Relaxed structures from a DFT study of Al(N(CH3)2)3 adsorbed on Al/Sc-terminated Al3Sc(111) precovered with 7.9 Br per nm²

They can include metastable forms and reference structures, such as a clean host or a free molecule. Learned potentials proposed many of the starting structures, and made any amorphous part.

A slab (Al85Br16C6H18N3Sc28), relaxed in rev-vdW-DF2 with the first 56 atoms held:
156
Lattice="15.3199 0 0 -7.66 13.2674 0 0 0 27.5" pbc="T T F"
Sc 0 0 6
Al 7.66 0 6
Al 2.736 0.948 6
Al 10.396 0.948 6
Sc 5.471 1.895 6
Al 13.131 1.895 6
Al 0.547 2.843 6
Al 8.207 2.843 6
Al 3.283 3.791 6
Sc 10.943 3.791 6
Al -1.641 4.738 6
Al 6.019 4.738 6
Sc 1.094 5.686 6
Al 8.754 5.686 6
Al -3.83 6.634 6
Al 3.83 6.634 6
Al -1.094 7.581 6
Sc 6.566 7.581 6
Al 1.641 8.529 6
Al 9.301 8.529 6
Sc -3.283 9.477 6
Al 4.377 9.477 6
Al -0.547 10.424 6
Al 7.113 10.424 6
Al -5.471 11.372 6
Sc 2.189 11.372 6
Al -2.736 12.32 6
Al 4.924 12.32 6
Al 6.019 0.316 8.364
Al 13.678 0.316 8.364
Al 1.094 1.264 8.364
Sc 8.754 1.264 8.364
Al 3.83 2.211 8.364
Al 11.49 2.211 8.364
Sc -1.094 3.159 8.364
Al 6.566 3.159 8.364
Al 1.641 4.107 8.364
Al 9.301 4.107 8.364
Sc 4.377 5.054 8.364
Al 12.037 5.054 8.364
Al -0.547 6.002 8.364
Al 7.113 6.002 8.364
Al 2.189 6.95 8.364
Sc 9.848 6.95 8.364
Al -2.736 7.897 8.364
Al 4.924 7.897 8.364
Sc 0 8.845 8.364
Al 7.66 8.845 8.364
Al -4.924 9.793 8.364
Al 2.736 9.793 8.364
Al -2.189 10.74 8.364
Sc 5.471 10.74 8.364
Al 0.547 11.688 8.364
Al 8.207 11.688 8.364
Sc -4.377 12.636 8.364
Al 3.283 12.636 8.364
Al -0.562 1.552 10.744
Sc 2.167 2.524 10.728
Al 9.856 2.553 10.747
Al 12.563 3.476 10.734
Al 10.414 5.356 10.676
Al 5.496 6.339 10.695
Al -4.372 8.22 10.749
Al -1.649 9.166 10.737
Al 1.129 10.128 10.743
Sc 8.771 10.117 10.75
Al -3.814 11.034 10.662
Al 3.831 11.059 10.682
Al 6.583 11.995 10.69
Al 1.659 12.939 10.737
Al -6.037 12.952 10.725
Sc 12.045 0.616 10.758
Al 4.357 0.655 10.779
Al 7.057 1.569 10.782
Al 4.946 3.449 10.784
Al 0.046 4.438 10.763
Sc 7.67 4.435 10.822
Al 2.715 5.389 10.774
Sc -2.182 6.306 10.774
Al 0.552 7.217 10.783
Al 8.204 7.27 10.752
Sc 3.294 8.213 10.827
Al 6.022 9.172 10.764
Sc -1.101 12.003 10.755
Al 3.318 3.828 12.925
Al 4.962 12.194 12.945
Al -1.633 4.634 13.047
Al 11.41 6.647 12.992
Al 7.098 10.432 13.05
Al -5.402 11.449 13.01
Al -2.862 12.3 12.956
Al 7.695 0.005 13.077
Al 2.664 0.924 13.062
Al 10.385 0.97 13.058
Al 13.111 1.921 13.081
Al 0.475 2.827 13.066
Al 8.231 2.772 13.063
Al 5.941 4.758 13.12
Al 8.841 5.781 13.087
Al 3.893 6.536 13.104
Al -1.086 7.617 13.075
Al 9.298 8.542 13.073
Al 1.555 8.585 13.071
Al 4.427 9.553 13.095
Al -0.53 10.419 13.05
Sc 10.929 3.793 13.159
Sc 6.579 7.613 13.173
Sc -3.295 9.489 13.152
Sc 2.206 11.391 13.164
Sc 7.608 13.259 13.163
Sc 5.426 1.845 13.374
Sc 1.102 5.691 13.387
Br -1.792 10.425 15.227
Br 8.437 11.574 15.165
Br 2.944 13.02 15.239
Br 6.937 0.472 15.348
Br 3.478 0.978 15.347
Br 13.887 1 15.29
Br 9.269 3.24 15.274
Br 1.031 3.682 15.306
Br 12.424 4.632 15.25
Br 7.821 6.455 15.273
Br -0.477 6.991 15.348
Br -4.79 8.704 15.282
Br 5.527 9.054 15.305
Br 1.91 9.752 15.281
Br 5.584 3.753 15.353
Br 3.034 6.453 15.384
H 6.629 5.339 17.656
H 1.284 8.105 17.723
H 1.637 2.105 17.783
H 5.455 6.669 17.798
H 3.358 2.457 18.063
H 0.673 6.479 18.11
C 5.93 5.844 18.351
C 2.361 2.497 18.526
C 1.248 7.326 18.51
H 3.536 8.779 18.55
H 6.153 3.171 18.695
H -0.081 3.675 18.691
Al 3.177 5.222 18.846
N 2.027 3.85 18.93
N 4.943 4.912 18.86
N 2.58 6.912 18.907
H 6.547 6.283 19.163
H 2.35 1.797 19.387
C 5.565 3.739 19.446
H 0.681 7.754 19.363
C 3.378 8.037 19.36
C 0.678 3.933 19.46
H 4.364 7.707 19.716
H 0.457 4.942 19.831
H 4.813 3.061 19.873
H 2.88 8.569 20.195
H 0.536 3.228 20.303
H 6.264 4.019 20.259

A slab (Al85Br16C6H18N3Sc28), relaxed in rev-vdW-DF2 with the first 56 atoms held:
156
Lattice="15.3199 0 0 -7.66 13.2674 0 0 0 27.5" pbc="T T F"
Sc 0 0 6
Al 7.66 0 6
Al 2.736 0.948 6
Al 10.396 0.948 6
Sc 5.471 1.895 6
Al 13.131 1.895 6
Al 0.547 2.843 6
Al 8.207 2.843 6
Al 3.283 3.791 6
Sc 10.943 3.791 6
Al -1.641 4.738 6
Al 6.019 4.738 6
Sc 1.094 5.686 6
Al 8.754 5.686 6
Al -3.83 6.634 6
Al 3.83 6.634 6
Al -1.094 7.581 6
Sc 6.566 7.581 6
Al 1.641 8.529 6
Al 9.301 8.529 6
Sc -3.283 9.477 6
Al 4.377 9.477 6
Al -0.547 10.424 6
Al 7.113 10.424 6
Al -5.471 11.372 6
Sc 2.189 11.372 6
Al -2.736 12.32 6
Al 4.924 12.32 6
Al 6.019 0.316 8.364
Al 13.678 0.316 8.364
Al 1.094 1.264 8.364
Sc 8.754 1.264 8.364
Al 3.83 2.211 8.364
Al 11.49 2.211 8.364
Sc -1.094 3.159 8.364
Al 6.566 3.159 8.364
Al 1.641 4.107 8.364
Al 9.301 4.107 8.364
Sc 4.377 5.054 8.364
Al 12.037 5.054 8.364
Al -0.547 6.002 8.364
Al 7.113 6.002 8.364
Al 2.189 6.95 8.364
Sc 9.848 6.95 8.364
Al -2.736 7.897 8.364
Al 4.924 7.897 8.364
Sc 0 8.845 8.364
Al 7.66 8.845 8.364
Al -4.924 9.793 8.364
Al 2.736 9.793 8.364
Al -2.189 10.74 8.364
Sc 5.471 10.74 8.364
Al 0.547 11.688 8.364
Al 8.207 11.688 8.364
Sc -4.377 12.636 8.364
Al 3.283 12.636 8.364
Sc 2.165 2.521 10.728
Al 9.851 2.548 10.744
Al 12.553 3.476 10.711
Al 10.413 5.362 10.69
Al 5.494 6.34 10.693
Al 8.195 7.271 10.75
Al -4.366 8.229 10.748
Al -1.648 9.164 10.741
Al 1.128 10.127 10.74
Al -3.813 11.04 10.663
Al 3.83 11.059 10.68
Al 6.582 12 10.692
Al 1.659 12.936 10.737
Al -6.037 12.953 10.732
Sc 12.045 0.618 10.762
Al 4.355 0.654 10.781
Al -0.57 1.565 10.755
Al 7.052 1.564 10.778
Al 4.942 3.446 10.781
Al 0.039 4.433 10.768
Sc 7.667 4.432 10.815
Al 2.709 5.388 10.773
Sc -2.186 6.309 10.774
Al 0.547 7.214 10.787
Sc 3.292 8.213 10.817
Al 6.023 9.173 10.763
Sc 8.775 10.116 10.756
Sc -1.102 12 10.757
Al 3.317 3.832 12.915
Al 4.959 12.192 12.947
Al 8.223 2.761 13.049
Al -1.648 4.622 13.017
Al 11.434 6.642 13.044
Al -0.527 10.416 13.05
Al 7.098 10.431 13.045
Al -5.397 11.452 13.017
Al -2.86 12.303 12.959
Al 7.696 0.003 13.079
Al 2.667 0.92 13.078
Al 10.39 0.964 13.067
Al 13.098 1.947 13.105
Al 0.48 2.821 13.082
Sc 10.91 3.786 13.132
Al 5.936 4.761 13.11
Al 8.82 5.791 13.07
Al 3.89 6.544 13.089
Al -1.09 7.608 13.093
Al 9.307 8.533 13.078
Al 1.555 8.575 13.056
Al 4.427 9.549 13.087
Sc 6.58 7.615 13.176
Sc -3.288 9.489 13.151
Sc 2.207 11.389 13.163
Sc 7.603 13.263 13.164
Sc 5.423 1.849 13.382
Sc 1.091 5.676 13.396
Br 12.162 5.088 15.165
Br -1.772 10.4 15.232
Br 8.468 11.588 15.159
Br 6.899 0.449 15.348
Br 13.857 0.938 15.285
Br 9.28 3.207 15.257
Br 0.879 3.679 15.344
Br 5.671 3.761 15.347
Br 7.833 6.459 15.283
Br -4.8 8.736 15.287
Br 5.517 9.038 15.295
Br 1.955 9.714 15.258
Br 2.908 13.017 15.264
Br 3.437 1.088 15.371
Br 3.044 6.378 15.357
Br -0.412 7.017 15.371
H 12.615 2.899 17.174
H 10.987 2.252 17.495
H 6.548 10.593 17.548
H 0.796 11.961 17.517
H 6.725 12.349 17.789
C 11.954 2.485 17.964
H 2.137 10.905 18.023
H 8.451 1.083 18.272
H -0.751 1.901 18.325
C 6.425 11.414 18.284
C 1.49 11.731 18.351
N 12.54 1.306 18.571
H 4.622 9.413 18.62
H 11.792 3.297 18.703
N 2.275 12.893 18.727
Al 4.064 12.979 18.651
N 5.058 11.492 18.763
C 9.09 0.743 19.113
C 13.858 1.58 19.115
H 7.141 11.216 19.109
H 0.871 11.367 19.196
C 4.621 10.241 19.358
H 9.694 1.597 19.45
H 14.276 0.691 19.608
H 3.606 10.331 19.768
H 8.412 0.462 19.943
H 13.821 2.395 19.865
H 5.291 9.937 20.187
